Computed values

When Al4AsP2Sb [I-42m, no. 121] is calculated with r2SCAN+rVV10, the harmonic average of the effective mass of holes over crystal directions is 0.292 m_0.

When PbCdSSe [P63mc] is calculated with AM05, the harmonic average of the effective mass of holes over crystal directions is 0.801 m_0.

When N2O2Pt [R-3m, no. 166] is calculated with rev-vdW-DF2, the harmonic average of the effective mass of holes over crystal directions is 3.687 m_0, the Hill shear modulus is 20.98 GPa, the isotropic Young's modulus in the Voigt–Reuss–Hill (VRH) scheme is 54.02 GPa, the c11 is 194.8 GPa and the c12 is 51.42 GPa.

We ran DFT (LDA) on FMgO2Sb [P2_1/m, no. 11] and found that its harmonic average of the effective mass of holes over crystal directions is 1.764 m_0.

When Rb2SiGeH6 [Pm] is calculated with HISS, the harmonic average of the effective mass of holes over crystal directions is 1.034 m_0, the Hill shear modulus is 6.64 GPa, the isotropic Young's modulus in the Voigt–Reuss–Hill (VRH) scheme is 16.59 GPa, the highest zone-center phonon frequency of the computed cell is 2006 cm⁻¹, the alloy formation enthalpy from the P21/m parent compounds RbSiH3 and RbGeH3 is 0.200 meV/atom and the Poisson's ratio (Hill) is 0.249.

When NaPSe3 [C2/m, no. 12] is calculated with DFT-PBEsol, the harmonic average of the effective mass of holes over crystal directions is 0.484 m_0.

We ran DFT-PBEsol on SrAuH3 (strontium gold hydride) [R3m, no. 160] and found that its harmonic average of the effective mass of holes over crystal directions is 0.798 m_0.

When silver tetrathioarsenate [I-42m, no. 121] is calculated with hybrid DFT (HSE06) (remark: doubtful), the harmonic average of the effective mass of holes over crystal directions is 0.911 m_0.

When KClF6 [R-3] is calculated with DFT (LDA), the harmonic average of the effective mass of holes over crystal directions is 3.815 m_0.

We ran PBEsol+D4+SOC on F2SeSr2 [I4/mmm, no. 139] (remark: doubtful) and found that its harmonic average of the effective mass of holes over crystal directions is 0.691 m_0.

When Rb2SnH6 (rubidium tin hydride) [P-3m1, no. 164] is calculated with DFT (LDA), the harmonic average of the effective mass of holes over crystal directions is 0.772 m_0.

When Sc2Se3 [R-3c] is calculated with MVS, the harmonic average of the effective mass of holes over crystal directions is 0.368 m_0.

We ran HLE16 on Cd3MgSe2Te2 [Amm2, no. 38] and found that its harmonic average of the effective mass of holes over crystal directions is 0.453 m_0.

We ran SOGGA on RbCsPtF6 (rubidium cesium platinum fluoride) [P312, no. 149] and found that its harmonic average of the effective mass of holes over crystal directions is 7.434 m_0.

We ran HSE12s on CaPdF6 (calcium palladium fluoride) [Fm-3m, no. 225] (remark: doubtful) and found that its harmonic average of the effective mass of holes over crystal directions is 4.495 m_0.

When InAl3P2Sb2 [Cmm2] is calculated with DFT-PBEsol, the harmonic average of the effective mass of holes over crystal directions is 0.324 m_0, the Hill shear modulus is 32.36 GPa, the isotropic Young's modulus in the Voigt–Reuss–Hill (VRH) scheme is 83.09 GPa, the Poisson's ratio (Hill) is 0.284, the calculated Vickers hardness (empirical relation) is 4.887 GPa and the speed of sound (longitudinal, polycrystalline) is 5.137 km/s.

We ran DFT (LDA) on InGaAlAs3 (indium gallium aluminum arsenide) [Imm2, no. 44] and found that its harmonic average of the effective mass of holes over crystal directions is 0.094 m_0.

When Cs2MgCdAsP [I212121] is calculated with DFT-PBEsol (remark: doubtful), the harmonic average of the effective mass of holes over crystal directions is 0.533 m_0.

When Cd2Pb2STe3 [P3m1] is calculated with DFT (LDA) (remark: doubtful), the harmonic average of the effective mass of holes over crystal directions is 0.466 m_0.

When SeTeZn2 [Pmc2_1, no. 26] is calculated with DFT-PBEsol, the harmonic average of the effective mass of holes over crystal directions is 0.232 m_0, the Hill shear modulus is 25.49 GPa, the isotropic Young's modulus in the Voigt–Reuss–Hill (VRH) scheme is 66.48 GPa, the Poisson's ratio (Hill) is 0.304 and the speed of sound (longitudinal, polycrystalline) is 4.024 km/s.

When SrIn2SnO6 (strontium indium tin oxide) [R3, no. 146] is calculated with DFT (LDA) (remark: doubtful), the harmonic average of the effective mass of holes over crystal directions is 3.640 m_0.

We ran mBJ on HS2Sb [C2/m, no. 12] and found that its harmonic average of the effective mass of holes over crystal directions is 0.982 m_0.

We ran mBJ on BiO8SbSc2 [Cmmm, no. 65] and found that its harmonic average of the effective mass of holes over crystal directions is 2.275 m_0.

We ran DFT (LDA) on Mg3SnSe4 [I-42m] and found that its harmonic average of the effective mass of holes over crystal directions is 0.716 m_0.

When AgZnAlSe3 (silver zinc aluminum selenide) [Cm, no. 8] is calculated with r2SCAN+D3(BJ), the harmonic average of the effective mass of holes over crystal directions is 0.913 m_0.

When Cd4HgZnS6 (cadmium mercury zinc sulfide) [P3m1, no. 156] is calculated with TASK, the harmonic average of the effective mass of holes over crystal directions is 0.502 m_0.

When Cu2InAlS4 (copper indium aluminum sulfide) [I-42m, no. 121] is calculated with DFT-PBEsol, the harmonic average of the effective mass of holes over crystal directions is 0.355 m_0, the Hill shear modulus is 30.70 GPa, the isotropic Young's modulus in the Voigt–Reuss–Hill (VRH) scheme is 82.09 GPa, the c11 is 109.5 GPa and the c12 is 74.95 GPa.

When LuO6PSr2 [Fm-3m, no. 225] is calculated with DFT (r2SCAN) (remark: doubtful), the harmonic average of the effective mass of holes over crystal directions is 1.567 m_0.

We ran AK13 on Zn3Ta2O8 (zinc tantalum oxide) [Cmce, no. 64] (remark: doubtful) and found that its harmonic average of the effective mass of holes over crystal directions is 4.671 m_0.

When Ga4P4SZn [R3m, no. 160] is calculated with DFT-PBEsol, the harmonic average of the effective mass of holes over crystal directions is 0.252 m_0.

We ran r2SCAN+rVV10 on CdSTe4Zn4 [Imm2, no. 44] and found that its harmonic average of the effective mass of holes over crystal directions is 0.248 m_0.

We ran DFT-PBEsol on CdZn3O4 (cadmium zinc oxide) [P-43m, no. 215] (remark: doubtful: the gap is so narrow that the bands may be inverted) and found that its harmonic average of the effective mass of holes over crystal directions is 0.175 m_0.